Computed values

antipolar orthorhombic (Pbca) ZrO2 with Al on 12.5% of the cation sites and Nb on 12.5% of the cation sites, stress-free, one quasi-random Zr24Al4Nb4O64 cell by DFT (LDA) (remark: not checked against measurements) -> shortest lattice parameter of the pseudocubic cell 4.916 Å, intermediate pseudo-cubic cell parameter 4.981 Å, longest pseudocubic lattice parameter 5.146 Å
Pbca ZrO₂ doped with 3.12% Sn on the cation sublattice plus 1.56% uncompensated vacancies on the O sublattice, zero pressure, one Zr₃₁SnO₆₃ SQS by DFT-PBEsol (remark: not checked against measurements) -> shortest lattice parameter of the pseudocubic cell 5.013 Å, intermediate pseudo-cubic cell parameter 5.085 Å, longest pseudocubic lattice parameter 5.256 Å
Ce-doped orthorhombic Pbcn HfO₂ with 6.25% of cation sites doped, -1% biaxial strain relative to the polar phase's (001) plane, lowest-energy orientation for this phase, one Hf₃₀Ce₂O₆₄ SQS cell by r2SCAN+rVV10 (remark: not checked against measurements) -> shortest lattice parameter of the pseudocubic cell 4.996 Å, intermediate pseudo-cubic cell parameter 5.199 Å, longest pseudocubic lattice parameter 5.663 Å
HfO₂, orthorhombic Pbca, antipolar, V_O site fraction 1.56%, uncompensated, in its most stable orientation for a coherent match to the (001) plane of the polar polymorph under -2% biaxial strain, Hf₃₂O₆₃ supercell by DFT-PBEsol (remark: not checked against measurements) -> shortest lattice parameter of the pseudocubic cell 4.916 Å, intermediate pseudo-cubic cell parameter 5.122 Å, longest pseudocubic lattice parameter 5.220 Å
tetragonal (P42/nmc) Hf0.5Zr0.5O2 with Ti on 37.5% of the cation sites, stress-free, one quasi-random Ti12Hf10Zr10O64 cell by DFT-PBEsol (remark: not checked against measurements; the tetragonal cell is distorted, and is tetragonal only on average) -> shortest lattice parameter of the pseudocubic cell 4.943 Å, intermediate pseudo-cubic cell parameter 4.997 Å, longest pseudocubic lattice parameter 5.234 Å
tetragonal (P42/nmc) HfO2 with Y on 12.5% of the cation sites and compensating vacancies on 3.12% of the O sites, clamped to the polar phase's (111) plane at +2% biaxial strain, in its own lowest orientation, one quasi-random Hf28Y4O62 cell by DFT (LDA) (remark: not checked against measurements; the tetragonal cell is distorted, and is tetragonal only on average) -> shortest lattice parameter of the pseudocubic cell 5.099 Å, intermediate pseudo-cubic cell parameter 5.104 Å, longest pseudocubic lattice parameter 5.104 Å
tetragonal (P42/nmc) HfO2 with Mg on 3.12% of the cation sites and compensating vacancies on 1.56% of the O sites, clamped to the polar phase's (001) plane at -2% biaxial strain, in its own lowest orientation, one quasi-random Hf31MgO63 cell by DFT (LDA) (remark: not checked against measurements) -> shortest lattice parameter of the pseudocubic cell 4.876 Å, intermediate pseudo-cubic cell parameter 5.070 Å, longest pseudocubic lattice parameter 5.124 Å
monoclinic (P21/c) ZrO2 with Y on 6.25% of the cation sites, Ge on 3.12% of the cation sites and compensating vacancies on 1.56% of the O sites, stress-free, one quasi-random Zr29Y2GeO63 cell by DFT-PBEsol (remark: not checked against measurements) -> shortest lattice parameter of the pseudocubic cell 5.158 Å, intermediate pseudo-cubic cell parameter 5.213 Å, longest pseudocubic lattice parameter 5.314 Å
Ti-doped orthorhombic Pbcn Hf₀.₅Zr₀.₅O₂ with 6.25% of cation sites doped, -3% biaxial strain relative to the polar phase's (001) plane, lowest-energy orientation for this phase, one Hf₁₅Zr₁₅Ti₂O₆₄ SQS cell by r2SCAN+rVV10 (remark: not checked against measurements) -> shortest lattice parameter of the pseudocubic cell 4.868 Å, intermediate pseudo-cubic cell parameter 5.086 Å, longest pseudocubic lattice parameter 5.758 Å
tetragonal (P42/nmc) Hf0.5Zr0.5O2 with La on 6.25% of the cation sites, Sc on 6.25% of the cation sites and compensating vacancies on 3.12% of the O sites, stress-free, one quasi-random Hf14Zr14La2Sc2O62 cell by DFT-HSE06 (remark: not checked against measurements; the tetragonal cell is distorted, and is tetragonal only on average) -> shortest lattice parameter of the pseudocubic cell 5.117 Å, intermediate pseudo-cubic cell parameter 5.126 Å, longest pseudocubic lattice parameter 5.166 Å
antipolar orthorhombic Pbca ZrO₂ with an yttrium cation fraction of 6.25% and a compensating oxygen-vacancy concentration of 1.56% of O sites, 0% biaxial strain relative to the polar phase's (111) plane, lowest-energy orientation for this phase, one Zr₃₀Y₂O₆₃ SQS cell by DFT-PBEsol (remark: not checked against measurements) -> shortest lattice parameter of the pseudocubic cell 5.044 Å, intermediate pseudo-cubic cell parameter 5.103 Å, longest pseudocubic lattice parameter 5.257 Å
Ca-doped monoclinic HfO₂ (P21/c) with Ca on 6.25% of cation sites and charge-compensating vacancies on 3.12% of O sites, zero pressure, one Hf₃₀Ca₂O₆₂ SQS by DFT-r2SCAN (remark: not checked against measurements) -> shortest lattice parameter of the pseudocubic cell 5.139 Å, intermediate pseudo-cubic cell parameter 5.181 Å, longest pseudocubic lattice parameter 5.317 Å
monoclinic ZrO₂, space group P21/c, +3% biaxial strain relative to the polar phase's (101) plane, lowest-energy orientation for this phase by DFT-r2SCAN (remark: not checked against measurements) -> shortest lattice parameter of the pseudocubic cell 5.040 Å, intermediate pseudo-cubic cell parameter 5.175 Å, longest pseudocubic lattice parameter 5.224 Å
monoclinic (P21/c) ZrO2 with Ba on 6.25% of the cation sites and compensating vacancies on 3.12% of the O sites, clamped to the polar phase's (111) plane at -2% biaxial strain, in its own lowest orientation, one quasi-random Zr30Ba2O62 cell by r2SCAN+rVV10 (remark: not checked against measurements) -> shortest lattice parameter of the pseudocubic cell 5.123 Å, intermediate pseudo-cubic cell parameter 5.172 Å, longest pseudocubic lattice parameter 5.330 Å
t-phase ZrO₂ (P42/nmc) with 6.25% Ga (cation-site basis) and 1.56% compensating O vacancies (O-site basis), -1% biaxial strain relative to the polar phase's (001) plane, lowest-energy orientation for this phase, one Zr₃₀Ga₂O₆₃ SQS cell by DFT-PBEsol (remark: not checked against measurements) -> shortest lattice parameter of the pseudocubic cell 4.991 Å, intermediate pseudo-cubic cell parameter 5.077 Å, longest pseudocubic lattice parameter 5.195 Å
t-phase ZrO₂ (P42/nmc) with 6.25% Sc (cation-site basis) and 1.56% compensating O vacancies (O-site basis), -2% biaxial strain relative to the polar phase's (111) plane, lowest-energy orientation for this phase, one Zr₃₀Sc₂O₆₃ SQS cell by DFT-PBEsol (remark: not checked against measurements) -> shortest lattice parameter of the pseudocubic cell 5.057 Å, intermediate pseudo-cubic cell parameter 5.062 Å, longest pseudocubic lattice parameter 5.164 Å
t-phase Hf₀.₅Zr₀.₅O₂ (space group P42/nmc) with 18.8 cation% Ti, zero pressure, one Hf₁₃Zr₁₃Ti₆O₆₄ SQS by r2SCAN+rVV10 (remark: not checked against measurements; the tetragonal cell is distorted, and is tetragonal only on average) -> shortest lattice parameter of the pseudocubic cell 5.030 Å, intermediate pseudo-cubic cell parameter 5.031 Å, longest pseudocubic lattice parameter 5.238 Å
monoclinic ZrO₂, space group P21/c, with Si substituted on 6.25% of the cation sublattice, +1% biaxial strain relative to the polar phase's (111) plane, lowest-energy orientation for this phase, one Zr₃₀Si₂O₆₄ SQS cell by r2SCAN+rVV10 (remark: not checked against measurements; the monoclinic phase is strongly distorted) -> shortest lattice parameter of the pseudocubic cell 5.068 Å, intermediate pseudo-cubic cell parameter 5.232 Å, longest pseudocubic lattice parameter 5.442 Å
O-deficient La-doped monoclinic HfO₂ (P21/c), 6.25% of cations replaced by La, 1.56% of O sites vacant to balance the dopant and 1.56% more vacant and uncompensated, zero pressure, one Hf₃₀La₂O₆₂ SQS by DFT-HSE06 (remark: not checked against measurements) -> shortest lattice parameter of the pseudocubic cell 5.142 Å, intermediate pseudo-cubic cell parameter 5.208 Å, longest pseudocubic lattice parameter 5.315 Å
tetragonal (P42/nmc) ZrO2 with Si on 18.8% of the cation sites, stress-free, one quasi-random Zr26Si6O64 cell by DFT-r2SCAN (remark: not checked against measurements; the tetragonal cell is distorted, and is tetragonal only on average) -> shortest lattice parameter of the pseudocubic cell 5.011 Å, intermediate pseudo-cubic cell parameter 5.046 Å, longest pseudocubic lattice parameter 5.259 Å
t-phase ZrO₂ (space group P42/nmc) with 6.25 cation% Ti, 0% biaxial strain relative to the polar phase's (001) plane, lowest-energy orientation for this phase, one Zr₃₀Ti₂O₆₄ SQS cell by DFT-r2SCAN (remark: not checked against measurements) -> shortest lattice parameter of the pseudocubic cell 5.053 Å, intermediate pseudo-cubic cell parameter 5.087 Å, longest pseudocubic lattice parameter 5.288 Å
t-phase HfO₂ (P42/nmc) with 6.25% Y (cation-site basis) and 1.56% compensating O vacancies (O-site basis), +3% biaxial strain relative to the polar phase's (001) plane, lowest-energy orientation for this phase, one Hf₃₀Y₂O₆₃ SQS cell by DFT-r2SCAN (remark: not checked against measurements; the tetragonal cell is distorted, and is tetragonal only on average) -> shortest lattice parameter of the pseudocubic cell 5.075 Å, intermediate pseudo-cubic cell parameter 5.197 Å, longest pseudocubic lattice parameter 5.419 Å
polar orthorhombic (Pca21) ZrO₂ with Sr on 3.12% of the cation sites and compensating vacancies on 1.56% of the O sites, -2% biaxial strain relative to the polar phase's (001) plane, lowest-energy orientation for this phase, one Zr₃₁SrO₆₃ SQS cell by r2SCAN+rVV10 (remark: not checked against measurements) -> shortest lattice parameter of the pseudocubic cell 4.965 Å, intermediate pseudo-cubic cell parameter 5.176 Å, longest pseudocubic lattice parameter 5.302 Å
Y-doped monoclinic Hf₀.₅Zr₀.₅O₂ (P21/c) with Y on 6.25% of cation sites and charge-compensating vacancies on 1.56% of O sites, 0% biaxial strain relative to the polar phase's (111) plane, lowest-energy orientation for this phase, one Hf₁₅Zr₁₅Y₂O₆₃ SQS cell by DFT-PBEsol (remark: not checked against measurements; the monoclinic phase is strongly distorted) -> shortest lattice parameter of the pseudocubic cell 5.092 Å, intermediate pseudo-cubic cell parameter 5.185 Å, longest pseudocubic lattice parameter 5.378 Å